Calculated properties

| Formula | Case | Theory | Remark | A<sub>iso</sub>(¹⁷O) [MHz] | Principal value of A(¹⁷O) with the smallest magnitude [MHz] | Principal ¹⁷O hyperfine coupling constant of intermediate magnitude [MHz] | ¹⁷O hyperfine tensor eigenvalue of greatest magnitude [MHz] |
|---|---|---|---|---|---|---|---|
| non-crystalline InGaZnO<sub>4</sub> formed by cooling at 270 kelvin per picosecond | O atom (neighbours Ga at 1.87 Å (which has 4 O), Zn at 2.07 Å (4 O), In at 2.15 Å (5 O), In at 2.29 Å (5 O); 4.48 Å from the defect) at an O vacancy holding one H (charge 0; as H on metal; the missing O was bonded to 2 In and 1 Zn; nearest metals In at 1.8 Å, In at 2.0 Å, In at 2.6 Å, Ga at 3.2 Å and Ga at 3.3 Å) | HSE06 on r²SCAN geometries | not checked against measurements; a learned potential made the glass; this form is never the stable one in HSE06 | -42.3 | -32.1 | -32.3 | -62.4 |
| amorphous In-Ga-Zn oxide (In:Ga:Zn = 1:1:2) | O atom (neighbours Ga at 1.83 Å (which has 3 O), Ga at 1.86 Å (4 O), Zn at 2.05 Å (4 O); 2.79 Å from the defect) at an O vacancy (charge +1; the missing O was bonded to 1 Ga and 3 Zn; nearest metals Ga at 1.8 Å, Zn at 2.1 Å, Zn at 2.2 Å, Zn at 2.2 Å and In at 2.9 Å) | r²SCAN | not checked against measurements; a learned potential made the glass; it may ionize in a larger cell; this form is never the stable one in HSE06 | -57.5 | -46.7 | -46.9 | -78.9 |
| amorphous mixed oxide of indium, gallium and zinc in the atomic proportions 1:2:1 | O atom (neighbours Ga at 1.90 Å (which has 4 O), Zn at 1.96 Å (4 O), Zn at 2.00 Å (4 O); 2.09 Å from the defect) at an O vacancy (charge +1; the missing O was bonded to 1 In and 2 Ga; nearest metals Ga at 1.7 Å, In at 1.8 Å, Ga at 2.8 Å, Zn at 3.3 Å and Ga at 3.4 Å) | LAK on r²SCAN geometries | not checked against measurements; a learned potential made the glass; this form is never the stable one in HSE06 | -65.2 | -56.2 | -56.4 | -83.1 |
| amorphous mixed oxide of indium, gallium and zinc in the atomic proportions 1:4:1 | O atom (neighbours Ga at 1.82 Å (which has 3 O), Ga at 1.99 Å (5 O), In at 2.18 Å (5 O); 5.64 Å from the defect) at an O vacancy holding one H (charge 0; as H on metal; the missing O was bonded to 1 In, 1 Ga and 2 Zn; nearest metals Zn at 1.7 Å, Zn at 1.9 Å, Ga at 2.2 Å, In at 2.4 Å and Ga at 3.5 Å) | r²SCAN | not checked against measurements; a learned potential made the glass; this form is never the stable one in HSE06 | -47.6 | -30.1 | -30.5 | -82.2 |
| amorphous gallium-zinc oxide (5:1 Ga:Zn) | O atom (neighbours Ga at 1.84 Å (which has 5 O), Ga at 1.85 Å (3 O), Zn at 2.04 Å (5 O); 3.24 Å from the defect) at an O vacancy (charge +1; the missing O was bonded to 3 Ga; nearest metals Ga at 1.6 Å, Ga at 2.7 Å, Ga at 2.8 Å, Ga at 3.1 Å and Ga at 3.4 Å) | HSE06 on r²SCAN geometries | not checked against measurements; a learned potential made the glass; this form is never the stable one in HSE06 | -63.1 | -50.1 | -50.8 | -88.4 |
| amorphous gallium-zinc oxide (1:2 Ga:Zn) | O atom (neighbours Ga at 1.83 Å (which has 4 O), Zn at 1.90 Å (5 O), Zn at 1.94 Å (4 O); 2.51 Å from the defect) at interstitial H (charge 0; as H on metal; nearest metals Zn at 1.7 Å, Zn at 1.9 Å, Zn at 2.9 Å, Zn at 3.0 Å and Ga at 3.1 Å) | HSE06 on r²SCAN geometries | a learned potential made the glass; this form is never the stable one in HSE06 | -31.0 | 3.0 | 3.0 | -98.0 |
| amorphous In-Ga-Zn oxide (In:Ga:Zn = 5:1:6) | O atom (neighbours Ga at 1.86 Å (which has 3 O), Zn at 1.88 Å (3 O), Zn at 2.01 Å (4 O), In at 2.60 Å (6 O); 2.75 Å from the defect) at an O vacancy (charge +1; the missing O was bonded to 1 In, 1 Ga and 1 Zn; nearest metals Zn at 1.7 Å, Ga at 1.9 Å, In at 2.7 Å, Zn at 3.3 Å and Zn at 3.3 Å) | HSE06 on r²SCAN geometries | not checked against measurements; a learned potential made the glass; it may ionize in a larger cell; this form is never the stable one in HSE06 | -40.3 | -30.2 | -30.6 | -60.1 |
| amorphous mixed oxide of indium, gallium and zinc in the atomic proportions 4:2:3 | O atom (neighbours In at 2.11 Å (which has 5 O), In at 2.11 Å (6 O), In at 2.14 Å (4 O); 2.98 Å from the defect) at an O vacancy (charge +1; the missing O was bonded to 3 In; nearest metals In at 1.9 Å, In at 2.2 Å, In at 2.3 Å, Ga at 3.0 Å and Zn at 3.1 Å) | LAK on r²SCAN geometries | not checked against measurements; a learned potential made the glass; it may ionize in a larger cell; this form is never the stable one in HSE06 | -55.1 | -45.3 | -46.0 | -74.1 |
| amorphous Ga2O3 | O atom (neighbours Ga at 1.84 Å (which has 3 O), Ga at 1.94 Å (5 O), Ga at 1.99 Å (6 O); 2.9 Å from the defect) at an O vacancy (charge +1; the missing O was bonded to 3 Ga; nearest metals Ga at 1.6 Å, Ga at 1.9 Å, Ga at 2.3 Å, Ga at 3.0 Å and Ga at 3.7 Å) | r²SCAN | not checked against measurements; a learned potential made the glass; this form is never the stable one in HSE06 | -43.3 | -32.6 | -33.0 | -64.3 |
| amorphous mixed oxide of indium, gallium and zinc in the atomic proportions 5:1:3 | O atom (neighbours Ga at 1.90 Å (which has 4 O), Zn at 1.99 Å (4 O), Zn at 2.14 Å (3 O), In at 2.19 Å (5 O); 3.0 Å from the defect) at an O vacancy (charge +1; the missing O was bonded to 2 In and 2 Zn; nearest metals Zn at 2.0 Å, Zn at 2.0 Å, In at 2.5 Å, In at 2.7 Å and Zn at 2.8 Å) | r²SCAN | not checked against measurements; a learned potential made the glass; it may ionize in a larger cell; this form is never the stable one in HSE06 | -77.3 | -70.1 | -70.3 | -91.7 |
| amorphous indium-zinc oxide (2:1 In:Zn) | O atom (neighbours In at 2.12 Å (which has 5 O), In at 2.13 Å (3 O), Zn at 2.19 Å (5 O), In at 2.23 Å (6 O); 2.92 Å from the defect) at an O vacancy holding one H (charge 0; as H on metal; the missing O was bonded to 3 In; nearest metals In at 1.7 Å, Zn at 2.4 Å, In at 2.5 Å, Zn at 2.5 Å and Zn at 3.2 Å) | r²SCAN | not checked against measurements; a learned potential made the glass; the structure isn't a minimum in HSE06; it may ionize in a larger cell; this form is never the stable one in HSE06 | -23.6 | -16.2 | -16.4 | -38.1 |
| amorphous gallium-zinc oxide (1:5 Ga:Zn) | O atom (neighbours Zn at 1.92 Å (which has 3 O), Zn at 1.94 Å (4 O), Zn at 1.97 Å (4 O), Zn at 2.04 Å (5 O); 2.49 Å from the defect) at interstitial H (charge 0; as H on metal; nearest metals Zn at 1.8 Å, Zn at 1.8 Å, Zn at 2.6 Å, Zn at 2.7 Å and Zn at 3.1 Å) | r²SCAN | a learned potential made the glass; the structure isn't a minimum in HSE06; this form is never the stable one in HSE06 | -14.5 | 10.8 | 11.1 | -65.5 |